{"compound": "In_5 cluster on the clean MgO(100) surface", "system": "no reaction with the surface", "method": "DFT-PBEsol", "remark": "the same calculation in r2SCAN+rVV10 missed its lab check", "energy of the heaped or upright form less the flat-lying form [eV]": 0.01}
{"compound": "a 4-atom Ru cluster on monolayer 1T-HfS2", "system": "unreacted with the surface", "method": "rev-vdW-DF2", "remark": "the same calculation in r2SCAN+rVV10 missed its lab check; rests on an intact structure that is metastable against reacting with the surface; the flat form isn't level", "energy of the heaped or upright form less the flat-lying form [eV]": 2.30}
{"compound": "6-atom Fe cluster on the bare m-HfO₂(1̄11) surface", "system": "no reaction with the surface", "method": "r²SCAN+rVV10", "remark": "this method missed its lab check; the flat form isn't level", "energy of the heaped or upright form less the flat-lying form [eV]": -0.42}
{"compound": "a 4-atom Ir cluster on Mo(110)", "system": "unreacted with the surface", "method": "DFT-PBEsol", "remark": "the same calculation in r2SCAN+rVV10 missed its lab check", "energy of the heaped or upright form less the flat-lying form [eV]": 2.46}
{"compound": "Au5 cluster adsorbed on the bare WC(0001) surface with W termination", "system": "no reaction with the surface", "method": "DFT-PBEsol", "remark": "the same calculation in r2SCAN+rVV10 missed its lab check; a larger cell may hold a lower, longer shape", "energy of the heaped or upright form less the flat-lying form [eV]": 0.75}
{"compound": "cluster of 3 Ir atoms on a WS₂ monolayer", "system": "no reaction with the surface", "method": "r²SCAN+rVV10", "remark": "this method missed its lab check", "energy of the heaped or upright form less the flat-lying form [eV]": -0.50}
{"compound": "2-atom Au cluster on the clean buckled-dimer Ge(100)-p(2×2) surface", "system": "no reaction with the surface", "method": "r²SCAN+rVV10", "remark": "this method missed its lab check; may include a change of the surface itself", "energy of the heaped or upright form less the flat-lying form [eV]": 1.91}
{"compound": "supported Al cluster of 5 atoms on α-SiO₂(101) (cristobalite) with 4.9 single SiOH/nm²", "system": "no reaction with the surface", "method": "rev-vdW-DF2", "remark": "the same calculation in r2SCAN+rVV10 missed its lab check; may include a change of the surface itself; rests on an intact structure that is metastable against reacting with the surface", "energy of the heaped or upright form less the flat-lying form [eV]": -0.18}
{"compound": "Cu2/Si₀.₅Ge₀.₅(100)-(2×1):H (one H per surface dimer atom)", "system": "no reaction with the surface", "method": "rev-vdW-DF2", "remark": "the same calculation in r2SCAN+rVV10 missed its lab check; an atom lies within the surface; rests on an intact structure that is metastable against reacting with the surface", "energy of the heaped or upright form less the flat-lying form [eV]": 0.35}
{"compound": "a 3-atom Au cluster on θ-TaN(0001), with a full layer of NH in the places of the next N", "system": "unreacted with the surface", "method": "RPBE", "remark": "the same calculation in r2SCAN+rVV10 missed its lab check; an idealized termination", "energy of the heaped or upright form less the flat-lying form [eV]": 0.80}
{"compound": "Mo_6 cluster on the clean TiN(100) surface", "system": "no reaction with the surface", "method": "DFT-PBEsol", "remark": "the same calculation in r2SCAN+rVV10 missed its lab check", "energy of the heaped or upright form less the flat-lying form [eV]": 0.45}
{"compound": "4-atom Ag cluster on the bare α-Al₂O₃(0001) surface", "system": "no reaction with the surface", "method": "r²SCAN+rVV10", "remark": "this method missed its lab check; the flat form isn't level", "energy of the heaped or upright form less the flat-lying form [eV]": 0.50}